First-principles data

formula, symmetry, functional, result
cubic Ba2ZnBr6, Fm-3m, HSE06, calculated energy band gap 4.3 eV
trigonal RbAu3Se2, P-3m1, r2SCAN, high-frequency dielectric constant 5.89; lowest zone-center optical phonon frequency 35 cm-1; top of the phonon spectrum at Γ with the LO–TO correction applied 245 cm-1